- BaYTl2 in Amm2, no spin: r2SCAN ρ$_{calc}$ 7.50 g/cm^3, electronic DOS g(E$_F$) 0.647 per eV per atom
- alpha-Ga$_4$GeO$_8$: r2SCAN ρ$_{calc}$ 5.65 g/cm^3, signed distance to the hull of all other phases (positive above) 1 meV atom⁻¹, atomization energy per atom 4.94 eV/atom
- CeMnNi4 in F-43m: r2SCAN ρ$_{calc}$ 8.64 g/cm^3, signed distance to the hull of all other phases (positive above) 6 meV atom⁻¹, atomization energy per atom 4.61 eV/atom, electronic DOS g(E$_F$) 0.45 per eV per atom
- Sc4SiN3 in C2/m: HSE06 ρ$_{calc}$ 3.93 g/cm^3, signed distance to the hull of all other phases (positive above) 114 meV atom⁻¹
- Cu2Au5 in I4/mmm: r2SCAN ρ$_{calc}$ 16.65 g/cm^3, signed distance to the hull of all other phases (positive above) 0 meV atom⁻¹, atomization energy per atom 3.60 eV/atom, electronic DOS g(E$_F$) 0.28 per eV per atom
- magnesium nickel fluoride (MgNi$_2$F$_6$) in P4$_2$/mnm: r²SCAN+U ρ$_{calc}$ 4.27 g/cm^3, signed distance to the hull of all other phases (positive above) 2 meV atom⁻¹
- Chevrel-phase SrMo$_6$S$_8$: r2SCAN ρ$_{calc}$ 5.25 g/cm^3, signed distance to the hull of all other phases (positive above) -40 meV atom⁻¹, atomization energy per atom 5.00 eV/atom, electronic DOS g(E$_F$) 0.36 per eV per atom
- iron monoaluminide (FeAl) in P4/mmm: r2SCAN ρ$_{calc}$ 5.44 g/cm^3, signed distance to the hull of all other phases (positive above) 45 meV atom⁻¹, atomization energy per atom 4.33 eV/atom, electronic DOS g(E$_F$) 0.50 per eV per atom; vs measured: FeAl (Pm-3m): density = 5.6 g/cm³
- platinum indium phosphide (Pt$_5$InP) in P4/mmm: r²SCAN+rVV10 ρ$_{calc}$ 17.02 g/cm^3, signed distance to the hull of all other phases (positive above) -26 meV atom⁻¹, atomization energy per atom 5.72 eV/atom, electronic DOS g(E$_F$) 0.17 per eV per atom
- LaBi5O9 in Cm: r²SCAN+rVV10 ρ$_{calc}$ 8.89 g/cm^3, signed distance to the hull of all other phases (positive above) 73 meV atom⁻¹, atomization energy per atom 4.54 eV/atom
- dysprosium orthogallate (DyGaO$_3$) in Pnma: r²SCAN+U ρ$_{calc}$ 8.51 g/cm^3, signed distance to the hull of all other phases (positive above) 25 meV atom⁻¹
- chalcopyrite ZnGeSb$_2$ in I$\bar{4}$2d: r2SCAN ρ$_{calc}$ 5.57 g/cm^3, signed distance to the hull of all other phases (positive above) 17 meV atom⁻¹, atomization energy per atom 2.67 eV/atom
- BaAl2O4 in P6322: r2SCAN ρ$_{calc}$ 4.07 g/cm^3, signed distance to the hull of all other phases (positive above) -20 meV atom⁻¹, atomization energy per atom 6.26 eV/atom; vs measured: BaAl2O4 (P63): density = 3.99 g/cm³
- Co-Ni compound Co$_{13}$Ni$_3$ in Amm2: r2SCAN ρ$_{calc}$ 9.20 g/cm^3, signed distance to the hull of all other phases (positive above) 25 meV atom⁻¹, atomization energy per atom 4.70 eV/atom, electronic DOS g(E$_F$) 0.73 per eV per atom
- HfMn4Ni15 in P4/mmm: r2SCAN ρ$_{calc}$ 9.25 g/cm^3, signed distance to the hull of all other phases (positive above) 19 meV atom⁻¹, atomization energy per atom 4.70 eV/atom, electronic DOS g(E$_F$) 0.41 per eV per atom
- magnesium beryllium selenide (MgBeSe$_2$) in I$\bar{4}$2d: r²SCAN+rVV10 ρ$_{calc}$ 3.76 g/cm^3, signed distance to the hull of all other phases (positive above) 53 meV atom⁻¹, atomization energy per atom 3.93 eV/atom
- α-quartz-type boron orthophosphate: r²SCAN+rVV10 ρ$_{calc}$ 3.11 g/cm^3, signed distance to the hull of all other phases (positive above) 18 meV atom⁻¹, atomization energy per atom 6.04 eV/atom; vs measured: density = 3.069 g/cm³ (high-pressure trigonal, quartz form, X-ray density)
- Sc-Ru compound Sc$_{11}$Ru$_4$ in Fm$\bar{3}$m: r2SCAN ρ$_{calc}$ 5.03 g/cm^3, signed distance to the hull of all other phases (positive above) -6 meV atom⁻¹, atomization energy per atom 5.04 eV/atom, electronic DOS g(E$_F$) 0.45 per eV per atom
- lanthanum ruthenium nitride (La$_2$RuN$_3$) in Immm: r2SCAN ρ$_{calc}$ 7.50 g/cm^3, signed distance to the hull of all other phases (positive above) -31 meV atom⁻¹, atomization energy per atom 5.86 eV/atom, electronic DOS g(E$_F$) 0.03 per eV per atom
- NiAs-type CuSn: r2SCAN ρ$_{calc}$ 8.14 g/cm^3, signed distance to the hull of all other phases (positive above) 11 meV atom⁻¹, atomization energy per atom 3.57 eV/atom, electronic DOS g(E$_F$) 0.31 per eV per atom
- KTm2Cu3Se5 in Cmcm: r²SCAN+rVV10 ρ$_{calc}$ 6.71 g/cm^3, signed distance to the hull of all other phases (positive above) 6 meV atom⁻¹
- scandium zinc nitride (Sc$_2$ZnN) in Cmcm: r2SCAN ρ$_{calc}$ 4.67 g/cm^3, signed distance to the hull of all other phases (positive above) 56 meV atom⁻¹, atomization energy per atom 4.82 eV/atom, electronic DOS g(E$_F$) 0.44 per eV per atom
- potassium hexaboride (KB$_6$) in Pm$\bar{3}$m: r2SCAN ρ$_{calc}$ 2.31 g/cm^3, signed distance to the hull of all other phases (positive above) -8 meV atom⁻¹, atomization energy per atom 5.51 eV/atom, electronic DOS g(E$_F$) 0.17 per eV per atom; vs measured: density = 2.29 g/cm³ (CaB6 type, cubic, liquid displacement)
- rubidium calcium trichloride (RbCaCl$_3$) in R$\bar{3}$c: r²SCAN+rVV10 ρ$_{calc}$ 2.60 g/cm^3, signed distance to the hull of all other phases (positive above) 8 meV atom⁻¹, atomization energy per atom 4.03 eV/atom